First-principles data

trigonal GeSi4C (P3m1); GFN1-xTB (tight binding); D(E) averaged from about 0.4 eV below to about 0.4 eV above EF: 0.094 states/eV per atom
NbWSe4 (Pm); PBE+D3(BJ); D(E) averaged from about 0.4 eV below to about 0.4 eV above EF: 0.452 states/eV per atom
orthorhombic ordered Hf1.5Zr0.5N (Amm2); rev-vdW-DF2; D(E) averaged from about 0.4 eV below to about 0.4 eV above EF: 0.443 states/eV per atom
SnSi3C2Ge2 (Pmm2), P substituting for Ge (2-fold site), under +3% of biaxial strain in the (001) plane (on the ordered crystal's own axes), 1 in 8; LDA; D(E) averaged from about 0.4 eV below to about 0.4 eV above EF: 0.209 states/eV per atom
orthorhombic YAuGe (Cmc21); optB86b-vdW (remark: doubtful); D(E) averaged from about 0.4 eV below to about 0.4 eV above EF: 0.207 states/eV per atom
Li3N-type Na3N, O incorporated on the N sublattice (O_N), x_O = 12.5%; r2SCAN; D(E) averaged from about 0.4 eV below to about 0.4 eV above EF: 0.078 states/eV per atom
monoclinic ZrWAl6 (C2/m), neutral antisite Zr on the Al sublattice (Zr_Al) (next to 8 Al, 2 W and 2 Zr), 24-atom supercell at +1% (001) epitaxial strain, {101} in tetragonal indexing; PBEsol; D(E) averaged from about 0.4 eV below to about 0.4 eV above EF: 0.287 states/eV per atom
orthorhombic PtCo3Si4 (Amm2), Pd incorporated on the Co sublattice (Pd_Co) (12-fold site), 1 in every 12 substituted; PBEsol; D(E) averaged from about 0.4 eV below to about 0.4 eV above EF: 0.566 states/eV per atom; degree of spin polarisation around EF: -6.37 %; total magnetic moment per cell: 0.748 μB; largest atomic spin magnetic moment: 0.314 μB